Computed values

Q: What does DD-PBE0 on r²SCAN+rVV10 geometries give for anatase TiO2 with 1 Ba for Ti and 1 O vacancy in 8 formula units (lowest arrangement found, stress-free, space group Cm) (remark: not checked against measurements; the anatase cell is probably only metastable; the anatase cell is partly reconstructed; functionals give different space groups)?
A: The calculated Eg is 3.72 eV.